chlorinated rutile TiO2(110), with 2.6 terminal Cl and 2.6 bridging Cl per nm², F atom (bonded to 2 Ti of the surface) of reacted F2 (split into 2 × F (on Ti)), at a coverage of 0.87/nm²
functional: r²SCAN+rVV10
remark: other products may be lower
min. F-Ti bond length (to surface): 1.94 Å
largest F(adsorbate)–Ti(surface) bond distance: 2.01 Å
height above the topmost non-hydrogen atom of the adsorbate-free surface: -1.3 Å

SiI3CH3 adsorbed on Si/Ti-terminated Ti5Si3(0001)
functional: detailed balance with unit sticking on rev-vdW-DF2
remark: this method missed its lab check on binding energies; the program warned about an electronic state; some starts fell apart, so it may be short-lived
log10 of the rate constant for desorption in s⁻¹ at 200 °C: -1.2
log10 of the rate constant for desorption in s⁻¹ at 300 °C: 2.0
log10 of the rate constant for desorption in s⁻¹ at 400 °C: 4.2

hexagonal TaN (P-62m, no. 189), Zn_{i} migration
functional: PBEsol on r²SCAN geometries
remark: not checked against measurements
energy barrier for migration parallel to [001]: 2.52 eV
migration barrier in all three dimensions: 2.96 eV
ΔE (true interstitial − most stable form, on a host atom's site): 1.29 eV
diffusion barrier between interstitial sites, excluding paths that rest on a host atom's site: 1.24 eV

single ruthenium adatom on Cu(111) whose surface layer is a quarter Ti
functional: r²SCAN+rVV10
remark: this method missed its lab check on metal adatoms; the added element's arrangement is assumed
adsorption energy relative to the free atom (negative = bound): -5.020 eV

gas-phase protolytic ligand exchange between IrCl3 and (CH3)3CNH2 forming Ir((CH3)3CNH)Cl2 and HCl
functional: ωB97M-V//ωB97X-D3(BJ)
remark: this method missed its lab check on activation energies; strong spin-orbit coupling is left out
H(TS) − H(separated reactants) at 298 K on the triplet (S = 1) surface: -17.9 kJ mol⁻¹

amorphous In2O3, O atom (bonded to 3 In; to 4 In without the defect; 3.60 Å from the defect) at interstitial H (charge -1; as a hydroxyl; nearest metals In at 2.6 Å, In at 2.7 Å, In at 2.7 Å, In at 2.8 Å and In at 2.9 Å)
functional: DFT (r2SCAN)
remark: not checked against measurements; a learned potential made the glass; it may ionize in a larger cell; metals trap two of the electrons, and in HSE06 such forms are almost never as stable as charge +1; includes a lasting rearrangement of the glass; without the cell's charged background, about 0.2 eV higher per unit of positive charge; with the core hole its sign may differ
initial-state O 1s core-level binding energy shift relative to the O average in the defect-free film: -0.04 eV
ΔE_B(O 1s, initial state) with respect to the same site in the defect-free cell: -0.41 eV

a-TeO2, reaction Te-O + HF → Te-F + H-O of one molecule with one Te-O bond, lowest identified by screening such bonds
functional: rev-vdW-DF2 on r²SCAN+rVV10 geometries
remark: barely checked against measurements; a learned potential made the glass; probably about 0.2 eV too low, to judge by coupled cluster on molecules; the molecule may have easier ways to react
saddle-point energy (isolated molecule + pristine glass taken as zero): -0.29 eV

4H-SiC, defect pair of a magnesium substitutional on silicon and a germanium substitutional on silicon (Mg_{Si}–Ge_{Si}), Si(h) and Si(k) sites, total magnetization 1 μ_B (q = -1) and 0 μ_B (q = -2)
functional: hybrid DFT (HSE06)
remark: the pair isn't bound at some charges; such values missed their lab check
luminescence band width at 0 K for capture of an electron by the defect with charge -1: 0.41 eV
PL FWHM (0 K, hole capture, initial charge -2): 0.35 eV